First-principles data

According to PBEsol, GeSi3O8 (P3) has a volume of 16 Å³ per atom.

At the PET-MAD-S 1.6 (machine-learned potential) level, ZrSiC₂ (Cm, no. 8) (-1% [001] uniaxial strain) shows a volume of 12 Å³ per atom.